DFT results

According to r2SCAN-D4//ωB97X-D3(BJ), the reactant complex (RC) for the ligand-exchange reaction Ta(CH<sub>3</sub>)<sub>3</sub>Cl<sub>2</sub> + SiCl(CH<sub>3</sub>)<sub>3</sub> → Ta(CH<sub>3</sub>)<sub>2</sub>Cl<sub>3</sub> + Si(CH<sub>3</sub>)<sub>4</sub> in the gas phase (2S+1 = 1) (remark: not checked against measurements) has a H − H(separated reactants) at 298 K of -9.5 kJ/mol. According to PBE0-D3(BJ)//ωB97X-D3(BJ), the post-reaction complex for the gas-phase ligand metathesis WH(CH<sub>3</sub>)<sub>5</sub> + SiH<sub>4</sub> → WH<sub>2</sub>(CH<sub>3</sub>)<sub>4</sub> + SiH<sub>3</sub>CH<sub>3</sub> (2S+1 = 1) (remark: not checked against measurements) has a H − H(separated reactants) at 298 K of -117.5 kJ/mol.